H3PO4-mediated Si–N bond cleavage in the SiF3-NHSi(NH2)3 cluster model of SiN_x in water, associative pathway, 3 additional explicit waters, etchant concentration 1 mol/L; LC-ωPBE-D3(BJ)/SMD//B3LYP-D4 (remark: this method missed its lab check; ωB97M-V's Si-N barriers are far below those from measured etch rates); Gibbs energy barrier at 25 °C (largest rise from the reactants or any minimum reached first): 36.7 kJ/mol; log10 of the Eyring rate per bond in s⁻¹ (25 °C, 1 mol/L of etchant): 6.4